formula & system & theory & remark & energy required for removal at the least strongly held site found, any ligands being taken from the surface [eV] \\
\hline
initially bare amorphous InGaZnO4, after replacing 1.7 O per nm² by 2 F each & removal of one surface atom as GaF3(g), 1.16 nm² cell & rev-vdW-DF2//r2SCAN+rVV10 & not checked against measurements; an upper bound; one patch of a glass that a learned potential made & 4.24 \\
Si(111) with a full top-site H termination (one H per top Si atom) after adsorbing 5.2 HF per nm² & removal of one surface atom as SiF4(g), lateral cell area of 1.15 nm² & rev-vdW-DF2//r2SCAN+rVV10 & not checked against measurements; a rebuilt layer, which a real surface needn't reach; an upper bound & 0.18 \\
hydrogen-terminated (100) surface of Si0.5Ge0.5 in the 2×1 reconstruction, each dimer atom singly capped, following adsorption of 6.5 oxygen atoms per square nanometer & removal of one surface atom as GeH(g), lateral cell area of 1.23 nm² & rev-vdW-DF2//r2SCAN+rVV10 & not checked against measurements; a rebuilt layer, which a real surface needn't reach; an upper bound; one random arrangement of the alloy & 4.45 \\
F/Al(111) with 3.6 F atoms nm⁻² adsorbed on the originally clean surface & removal of one surface atom as AlF(g), lateral cell area of 0.83 nm² & rev-vdW-DF2//r2SCAN+rVV10 & not checked against measurements; a rebuilt layer, which a real surface needn't reach; an upper bound & 1.90 \\
O/Cu(111) with 9.1 O atoms nm⁻² adsorbed on the originally clean surface & removal of one surface atom as CuO(g), lateral cell area of 0.66 nm² & r2SCAN+rVV10 & not checked against measurements; a rebuilt layer, which a real surface needn't reach; an upper bound & 5.42 \\
rearranged model of NH2- and NH-bearing amorphous Si3N4 with HF adsorbed at an areal density of 5.2 nm⁻² & removal of one surface atom as NH3(g), lateral cell area of 1.16 nm² & HSE06//r2SCAN+rVV10 & not checked against measurements; a rebuilt layer, which a real surface needn't reach; an upper bound; one patch of a glass that a learned potential made & 0.28 \\
hydroxylated MgO(111) surface (13.1 bridging OH per nm²) after adsorption of 4.4 HF per nm² & removal of one surface atom as MgF2(g), lateral cell area of 0.92 nm² & HSE06//r2SCAN+rVV10 & not checked against measurements; a rebuilt layer, which a real surface needn't reach; an upper bound & 7.00 \\
rearranged configuration of the OH-covered amorphous Al2O3 surface after exchange of 3.6 OH groups per nm² for F & removal of one surface atom as AlF3(g), lateral cell area of 1.11 nm² & RPBE//r2SCAN+rVV10 & not checked against measurements; a rebuilt layer, which a real surface needn't reach; an upper bound; one patch of a glass that a learned potential made & 3.04 \\